Computed values

PBE0-D3(BJ)/SMD//B3LYP-D4 run on formation of H2 and GeF(OH)(GeH3)2 from H2O and GeHF(GeH3)2 in aqueous solution, undissociated species, c = 1 mol/L, pure H2O as implicit solvent only (remark: checked against only a few measurements) finished: Gibbs energy of reaction at 25 °C = -12.3 kJ/mol
optB88-vdW//rev-vdW-DF2 run on the reaction Ru(CH3NC(CH3)NCH2)* → Ru* + CH3NC(CH3)NCH2* on Al-terminated RuAl(100) (remark: the same calculation in rev-vdW-DF2 missed its lab check) finished: activation barrier from the adsorbed reactant = 1.34 eV
r2SCAN+rVV10 run on SiMe3(NMe2) adsorbed on amorphous Si3N4 with 4.3 NH2 and 4.3 NH per nm², molecularly adsorbed at 0.86 per nm² (remark: not checked against measurements; one small patch, and a learned potential made the glass; the surface is metastable, as it has a lower form) finished: adsorption energy (negative if bound) = -0.71 eV
HSE06 on r2SCAN geometries run on amorphous InGaZnO4, Zn atom (bonded to 4 O at 1.90 to 2.25 Å), defect-free, quenched sample 4 (remark: such values missed their lab check; a learned potential made the glass; the sign means little, as η is near 1) finished: quadrupole coupling C_Q of ⁶⁷Zn = -28.0 MHz
DFT-r2SCAN run on 180° domain wall on (010) in polar orthorhombic (Pca21) ZrO2, with the tetragonal pattern reversed and the polar layers in register, which is locally Pbca, strained across the polar axis by 0% along a and -1.5% along b (remark: not checked against measurements) finished: wall energy = -29.3 mJ/m², barrier for the whole wall to move one step (with oxygen staying in its cation tetrahedron) = 486.0 mJ/m², change in polarization across the wall (with oxygen staying in its cation tetrahedron) = 109.1 μC/cm²
LAK on r2SCAN geometries run on amorphous In-Zn oxide (In:Zn = 1:5), O atom (bonded to 4 Zn; 3.73 Å from the defect) at interstitial H (charge -1; as a hydroxyl; nearest metals Zn at 2.3 Å, Zn at 2.4 Å, Zn at 2.4 Å, Zn at 2.5 Å and In at 2.8 Å) (remark: such values missed their lab check; a learned potential made the glass; it may ionize in a larger cell; metals trap two of the electrons, and in HSE06 such forms are almost never as stable as charge +1) finished: quadrupole coupling C_Q of ¹⁷O = 2.56 MHz
DD-PBE0 on r2SCAN geometries run on molybdenum interstitial in amorphous GeO2, total charge 0, sample mean over the set of cells (remark: not checked against measurements; a learned potential made the glass; a saddle is unconfirmed; a lower path may be missing) finished: barrier to migrate 10 Å from its lowest site = 8.22 eV
ωB97M-V//ωB97X-D3(BJ) run on gas-phase dissociation Sb(OMe)3⁺ → Sb(OMe)2⁺ + OCH3 (remark: not checked against measurements) finished: dissociation energy at 0 K = 1.08 eV
DFT-r2SCAN run on As substituting for Si at the coincidence interface of tetragonal MoSi2(110) with Si-terminated 3C-SiC(111), substituting on the most open Si site, one solute atom per 0.71 nm², matched at 4:9 surface cells, rotated by 0.1°, SiC strained by -2% and -2.3% (remark: not checked against measurements; an idealized interface, with no sites tried inside the SiC) finished: segregation energy from a substitutional site in bulk MoSi2 (negative if bound) = -0.57 eV
scalar-relativistic MP2 run on Li + Hf system (two neutral atoms in free space), most stable electronic state found, E = 0 for the dissociated atoms (remark: not checked against measurements) finished: interaction energy (0.125 Å apart) = 9115.4 eV, interaction energy (0.15 Å apart) = 6515.9 eV, interaction energy (0.2 Å apart) = 3605.6 eV, interaction energy (0.25 Å apart) = 2177.2 eV, interaction energy (0.3 Å apart) = 1413.0 eV, interaction energy (0.35 Å apart) = 963.9 eV
DD-r2SCAN run on 4H-SiC, vacancy on the Si sublattice paired with a vacancy on the Si sublattice, both on k sites of Si, spin moment 2 μB in charge state 0 and 3 μB in charge state -1 (remark: the same atoms are lower as another defect; the spin is unsure; may be a broken-symmetry spin state) finished: mass-weighted displacement ΔQ between the charge states (0/-1) = 0.92 amu^½ Å, largest displacement of an atom between the charge states (0/-1) = 0.09 Å
transition-state theory on HSE06-D3(BJ)//r2SCAN+rVV10 with a ωB97M-V cluster correction run on otherwise H-covered Si(001)-2×1, with its top two layers of Ge, reaction Cl* + H* → HCl(g) (recombinative desorption) at neighbouring atoms of two dimers in one row (Ge-Cl and Ge-H), 2.36 nm² cell (remark: r2SCAN+rVV10 missed its lab check on barriers; the products lie above the transition state; the saddle may be that of another motion) finished: log10 of the rate constant of crossing the barrier in s⁻¹ (400 °C) = -1.3, log10 of the rate constant of crossing the barrier in s⁻¹ (600 °C) = 2.3, log10 of the rate constant of crossing the barrier in s⁻¹ (800 °C) = 4.6, log10 of the rate constant of crossing the barrier in s⁻¹ (1000 °C) = 6.2
binary-encounter-Bethe (BEB) theory on Hartree-Fock orbitals with an ωB97M-V threshold run on gaseous SiMe2(nPr), name: dimethyl(propyl)silicon (remark: not checked against measurements) finished: peak total electron-impact ionization cross section = 17.6 Å², electron energy at the peak of the ionization cross section = 70 eV
r2SCAN + T-matrix and Boltzmann transport run on B4 ZnO, Zn-site As, charge state +3, free-carrier scattering neglected, defect concentration 1 × 10²⁰ cm⁻³, directionally averaged (remark: this method missed its lab check on dopants that give free carriers; the defect's scattering is probably a little low) finished: lattice thermal conductivity at 300 K (with only the defect's force-constant change) = 26.2 W/(m K)
transition-state theory on ωB97M(2)//PBE0-D3(BJ) run on the gas-phase reaction Rh(acac)3 + NH3 → Rh(NH2)(acac)2 + Hacac, acac: acetylacetonato (remark: not checked against measurements; the saddle lies below the separated products; a lower saddle may have been missed; the barrier from the reactants' complex may be much higher) finished: log10 of the rate per molecule in s⁻¹ under 100 Pa of the co-reactant (200 °C) = -9.3, log10 of the rate per molecule in s⁻¹ under 100 Pa of the co-reactant (300 °C) = -7.1, log10 of the rate per molecule in s⁻¹ under 100 Pa of the co-reactant (400 °C) = -5.5
B2GP-PLYP-D3(BJ)//ωB97X-D3(BJ) run on electron-impact cracking of HO2 gas to OH⁺ + O + 2e⁻, parent molecule: hydroperoxyl radical (remark: not checked against measurements) finished: thermochemical threshold energy at 0 K = 15.56 eV